Calculated properties

The Ga_Zr defect in monoclinic zirconium oxide (charge +2, spin 3/2, about C1 symmetry, nucleus: Zr with 7 O at 2.02 to 2.29 Å, 2.29 Å from the atom with the most spin) was studied in PBEsol on HSE06 geometries (remark: a lower, rearranged state exists; the isotropic part lacks core polarization), where its b(⁹¹Zr) (axial hf coupling, A∥ = a + 2b) equals -0.28 MHz.